Computed values

r²SCAN+rVV10 predicts that an O atom (bonded to O, and to W of the surface) of intact adsorbed O2 on clean (110) surface of tungsten (at a coverage of 0.88/nm²) (remark: at best metastable, as a reacted form is lower) has an O-O bond distance of 1.27 angstrom, an adsorbate–substrate bond distance d(O–W) of 1.82 angstrom and a height relative to the topmost heavy atom of the surface before adsorption of 2.1 angstrom.
r²SCAN+rVV10 predicts that the reaction Hf-O + HBr → Hf-Br + H-O of one molecule with one Hf-O bond in amorphous HfSiO4 (at one 2.02 Å bond picked as typical, with the attacked Hf bonded to 6 O, and the leaving O to 3 Hf at angles of 113° and 147° to the bond, in the product) (remark: a learned potential made the glass; other bonds change too; the molecule splits at another bond first; the attacked bond doesn't fully break) has a Hf–O distance for the scissile bond (attacked to departing atom) of 2.11 angstrom, an internuclear distance r between the attacked hafnium and the bromine of the attacking molecule of 2.74 angstrom, a r(Br_mol···H_transferred) of 4.52 angstrom and a distance of the transferred hydrogen atom from the leaving oxygen atom of 0.99 angstrom.
r²SCAN molecular dynamics gives the recoil ejection of HfF from the surface of hydroxylated monoclinic HfO2(001), with 7.6 bridging OH per nm², then modified (added HF: 0.9 per nm²) (single trajectory, recoil energy 18.02 eV, whole HfF group kicked along the outward surface normal, 6 Hf–O bonds to the surface, group's Hf atom 1.90 Å below the topmost atom, 1.06 nm² cell, 0 K) (remark: may be off, as the trajectory didn't conserve energy well) a potential energy change at 13.3 fs of 1.45 eV, a potential energy change at 25.3 fs of 2.82 eV, a potential energy change at 40.3 fs of 4.42 eV, a potential energy change at 55.3 fs of 6.15 eV, a potential energy change at 73.3 fs of 7.87 eV and a potential energy change at 93.53 fs of 8.82 eV.
r2SCAN gives an O atom (bonded to 4 In at 2.16 to 2.38 Å) in glassy In2O3 (pristine, quenched model 6) (remark: such values missed their lab check; a learned potential made the glass) a C_Q(¹⁷O) of 2.80 MHz and an asymmetry parameter of the nuclear quadrupole interaction of 0.23.
r2SCAN gives an O atom (bonded to 4 In; 3.75 Å from the defect) at an O vacancy with one H 3.4 Å away (charge -1; as H on metal; the missing O was bonded to 3 In and 1 Zn; the metals nearest to the vacant site are In at 1.7 Å, In at 2.0 Å, In at 2.4 Å, In at 2.5 Å and Zn at 3.7 Å) in amorphous In-Zn mixed oxide with a molar In-to-Zn ratio of 5:1 (remark: not checked against measurements; a learned potential made the glass; the structure isn't a minimum in HSE06; it may ionize in a larger cell; metals trap two of the electrons, and in HSE06 such forms are almost never as stable as charge +1; without the cell's charged background, about 0.2 eV higher per unit of positive charge; with the core hole its sign may differ) an O 1s binding energy shift without final-state effects, relative to the O average in the defect-free film of -0.38 eV and an initial-state O 1s core-level binding energy shift relative to the same atom in the defect-free structure of -0.14 eV.
r²SCAN+rVV10 gives the band of the antisymmetric W-F stretch of F bonded to W (the lower in wavenumber of 2 such; one mode per cell) at the reacting site after the step O-SiMe3* + WF6 → O-WF5* + SiMe3F (earlier: SiMe3(NMe2) binds at O-H and loses NMe2 as HNMe2) on hydroxylated (101) face of α-cristobalite SiO2 with 4.9 OH nm⁻² present as single silanols (computational cell 1.6 nm² in area) (remark: such values missed their lab check in r2SCAN+rVV10; the product may have lower forms) a harmonic normal-mode frequency of 626 cm^-1 and a harmonic frequency with H replaced by D of 626 cm^-1.
PBEsol gives diffusive transport of Ru in a bulk bcc Mo matrix (remark: the same calculation in r2SCAN missed its lab check) a relative energy of substitutional Ru, referenced to the most stable Ru state there of 0.00 eV and an energy of the Ru_Mo–v_Mo pair above the most favourable Ru configuration there of 2.62 eV.
HSE06 ΔSCF on r²SCAN geometries predicts that an In atom (with a share of the trapped electrons; neighbours O at 2.17, 2.24, 2.26, 2.27 and 2.31 Å; nearest metal In at 3.09 Å; 1.74 Å from the defect) at an O vacancy (charge 0; the missing O was bonded to 2 In and 1 Ga; nearest metals In at 1.7 Å, In at 1.9 Å, Ga at 2.6 Å, Ga at 3.1 Å and Ga at 3.4 Å) in amorphous In-Ga-Zn oxide (In:Ga:Zn = 3:2:1) (remark: not checked against measurements; a learned potential made the glass) has a XPS chemical shift ΔEb of the In 3d level relative to its mean in the defect-free film of -0.68 eV.
PBEsol predicts that a single Co adatom at an A step (with a square microfacet) of Mg(0001) (remark: the same calculation in r2SCAN+rVV10 missed its lab check on barriers; the adatom is metastable, as it's lower once it enters or rearranges the surface) has an energy barrier for adatom hops across the upper terrace of 0.069 eV, an energy barrier for hops parallel to the step, at its lower edge of 0.718 eV, an interlayer hopping barrier Ea, upper step edge → lower terrace of 0.608 eV, a Schwoebel barrier for hopping over the step edge (descent saddle less terrace saddle) of 0.539 eV, an interlayer diffusion barrier by the exchange (push-out) mechanism, from the upper step edge of 0.069 eV and an ESB for descent by exchange (descent transition state relative to terrace transition state) of 0.000 eV.
r²SCAN+rVV10 predicts that a Li_i center in zinc-blende AlSb has a Bader charge on Li for defect charge state q = +1 of 0.87 e.
ωB97X-D3(BJ) gives gaseous Co(C2Me2)(CO)2(NO)⁺ (doublet, cation of: (2-butyne)dicarbonyl(nitrosyl)cobalt) a Hirshfeld spin population on the 2-butyne ligand of 0.07, a lowest net spin Nα − Nβ on one CO ligand (Hirshfeld partitioning) of 0.00, a Hirshfeld spin pop. per CO ligand (max) of 0.02 and a Hirshfeld spin density on the nitrosyl group of -0.83.
TASK gives interstitial H near the interface of GeO2 on Ge(110) (2.4 Å into the Ge from interface 2, bonded to 2 Ge at charge +1, bonded to 1 Ge at charge -1) (remark: one site in one model; shallow levels aren't counted) a stable charge state at the Ge VBM of 1 e and a most stable charge state for a Fermi level at the Ge conduction-band edge of -1 e.
r²SCAN on r²SCAN+rVV10 geometries gives a free-standing (101) film of 6 cation layers cut from tetragonal (P42/nmc) ZrO2 (indexed on a 3.6 × 3.6 × 5.2 Å cell, bare, doped with 1 Hf for Zr per 45 Å² cell, dopants in the outermost cation layer) (remark: not checked against measurements) a solution energy (taking up monoclinic HfO2 and giving off monoclinic ZrO2) of 0.173 eV per Hf and a Δ(E_vac,near − E_vac,far) on doping (faces near to and far from the dopants) of 0.04 eV.
RPBE on rescaled r²SCAN geometries gives a freestanding 0.76 nm thick membrane with (111) surface orientation, made of cobalt silicide CoSi in P213, cubic (asymmetric 12-layer slab, Co-terminated top cut 0.71 Å above the underlying Si layer, ordered H adlayer of 3 atoms nm⁻² on top, 300 K, transport direction [1-21]) (remark: not checked against measurements; functionals differ widely on its moments) a ballistic conductance normalised to width of 2.38 G₀/nm, an area-normalized ballistic conductance of 0.239 ×10¹⁵ S/m², a ratio of ballistic conductance per cross-sectional area to that of the bulk of 3.13, a fraction of bulk conductivity at the same constant scattering time of 2.77, a majority-spin fraction of the ballistic conductance of 54 % and a G_bal/G_bal,clean along the same crystal direction of 0.897.
r2SCAN predicts that the 14 non-hydroxyl O atoms (those within 4 Å of the defect) at interstitial H (charge -1; as a hydroxyl; nearest metals Zn at 2.4 Å, Ga at 2.5 Å, In at 2.6 Å, Zn at 2.7 Å and Zn at 2.7 Å) in amorphous multicomponent oxide with In, Ga and Zn cations in a mole ratio of 1:4:1 (remark: not checked against measurements; a learned potential made the glass; it may ionize in a larger cell; metals trap two of the electrons, and in HSE06 such forms are almost never as stable as charge +1; without the cell's charged background, about 0.2 eV higher per unit of positive charge) has a mean O 1s binding energy shift in the initial-state approximation, relative to the same atoms without the defect of -0.09 eV.
r²SCAN ΔSCF on r²SCAN+rVV10 geometries gives an F atom (in C4F5; bonded to C; F-C 1.36 Å) of reacted octafluorocyclobutane (split into C4F5 (on N and Si) and 3 × F (on Si)) on adsorbate-free β-Si3N4(0001) (at a coverage of 0.67/nm²) (remark: not checked against measurements; the surface is metastable, as it has a lower form; other products may be lower) a F 1s core-electron binding energy shift (ΔCEBE) relative to F bound to C in an isolated C4F8 molecule of -2.44 eV, an initial-state term of ΔEB(F 1s) relative to F attached to C in C4F8 gas of -0.68 eV and a final-state contribution to the F 1s core-level shift relative to F bonded to C in gas-phase C4F8 of -1.76 eV.
r2SCAN predicts that a Ni_V center in vanadium nitride VN in P-6m2, hexagonal (rich limits from the elemental reference phases or the onset of spontaneous vacancy formation, neglecting secondary compound phases) (remark: not checked against measurements) has a heat of solution of bulk nickel at the V-rich limit of 4.14 eV and a heat of solution of bulk nickel at the N-rich limit of 1.43 eV.
HSE06 gives the Ga_Zr–v_O pair in monoclinic ZrO2 in P21/c, monoclinic (charge +2, spin 1/2, on the O site with 3 Zr at a mean 2.09 Å, about C1 symmetry, nucleus: O with 1 Ga at 1.92 Å and 2 Zr at 2.07 to 2.20 Å, 2.57 Å from the atom with the most spin) a principal component of A(¹⁷O) with the smallest absolute value of -3.93 MHz, an intermediate-magnitude principal value of the ¹⁷O hyperfine tensor of -4.34 MHz, a ¹⁷O principal hyperfine coupling constant (largest in magnitude) of -40.1 MHz and a core-polarization contribution to the ¹⁷O isotropic hyperfine coupling constant of 9.81 MHz.
r²SCAN+rVV10//rev-vdW-DF2 gives the reaction acac* → CH3CCHC(CH3)O* + O* on Al/Cu-terminated η2-CuAl(001) (axes b < c < a) (acac: acetylacetonate) (remark: not checked against measurements) a reaction energy for separately adsorbed reactants and products of -0.32 eV.
HSE06 predicts that an H interstitial near the SiO2/GaN(1-100) interface (5.3 Å into GaN from interface 1, bonded to 1 N in charge state +1 and to 3 Ga in charge state -1) (remark: one site in one model; shallow levels aren't counted; its depth differs with its charge) has a lowest-energy charge state with the Fermi level at the GaN valence band edge of 1 e and a stable defect charge state at EF = EC of GaN of -1 e.
PBEsol ΔSCF on r²SCAN geometries gives an O atom (bonded to 3 Al at 1.75 to 1.84 Å; 2.8 Å from the defect's centre; 3.6 Å into the amorphous Al2O3 from the electrode's outer plane) at interstitial O (2.0 Å into the amorphous Al2O3 from the electrode's outer plane) in a stack of TaN(001)/a-Al2O3/TaN(001) stack with 4.8 extra O atoms per nm² (remark: atoms' shifts narrowly missed their lab check; one small model of the interface; the stack has a lower, rebuilt form; includes a wider rearrangement of the stack; atoms move off their sites; the shift's zero is unsure by a few tenths of an eV) an EB(O 1s) − ⟨EB⟩(O 1s in defect-free amorphous Al2O3, 3–5.5 Å from the metal) of -0.87 eV, an O 1s ΔBE, initial-state part (ref. mean line 3–5.5 Å from the metal in defect-free a-Al2O3) of -0.88 eV and a final-state binding-energy shift ΔE_final of O 1s w.r.t. the site average in pristine a-Al2O3 at a distance of 3 to 5.5 Å from the metal of 0.01 eV.
harmonic transition-state theory on RPBE//rev-vdW-DF2 gives bond scission in Ir(CH2CHCH2)(CO)3* to give Ir(CH2CHCH2)(CO)2* and CO* on Ir(211) with a pre-existing NH adlayer of density 7.7 nm⁻² (slab area 1.82 × 10⁻¹⁴ cm² per cell) (remark: an adsorbed state may be short-lived; it may split as it lands; may be too fast, as any rise to the separated fragments isn't counted) a log10 k_fwd (s⁻¹) at 200 °C of 12.5, a log10 k_fwd (s⁻¹) at 300 °C of 12.6 and a log10 k_fwd (s⁻¹) at 400 °C of 12.6.
r²SCAN+rVV10 predicts that the ligand transfer F* + Zn(C2H5)2 → C2H5* + ZnF(C2H5), which hands C2H5 to a top Al atom (originally bonded to 4 F and 2 O) on amorphous-state AlOF (periodic surface cell, 1.39 nm² in area) (remark: not checked against measurements; one site of one small amorphous model; the starting site has a lower form) has an initial-state adsorption energy E_ads (negative values indicate binding) of -0.79 eV, a final-state energy before desorption, relative to the separated reactants of -0.13 eV and an E_rxn for the most stable form of the surface found, isolated reactants to isolated products of 1.07 eV.
r2SCAN predicts that an O atom (bonded to 2 Ga and 1 Zn; 2.95 Å from the defect) at an O vacancy (charge 0; the missing O was bonded to 2 Ga and 1 Zn; nearest metals Ga at 1.5 Å, Ga at 1.6 Å, Zn at 3.3 Å, Ga at 3.3 Å and Ga at 3.5 Å) in amorphous Ga-Zn mixed oxide with a molar Ga-to-Zn ratio of 2:1 (remark: such values missed their lab check; a learned potential made the glass) has a C_Q(¹⁷O) of 3.86 MHz and an asymmetry parameter of the nuclear quadrupole interaction of 0.44.